Simulation summary

r2SCAN+rVV10 predicts that 1,3-diisopropylimidazol-2-ylidene adsorbed on bare Cu(111) (1.48 nm² cell) has a shortest distance from the molecule's C to the surface's Cu of 2.00 Å and a net Bader charge of the adsorbed molecule of 0.12 e.

r2SCAN+rVV10 gives single Bi atom on freestanding 1T-PtSe2 monolayer with two Se vacancies at nearest sites on opposite faces (saddle-point geometry for through-sheet diffusion) a distance from the sheet's mid-plane of 1.13 Å, a Bader charge of Bi of 0.88 e, a Hirshfeld moment of Bi of 0.08 μB, a net spin moment of 1 μB, a shortest Bi-Pt distance of 2.64 Å and a deformation energy of the sheet of 2.42 eV.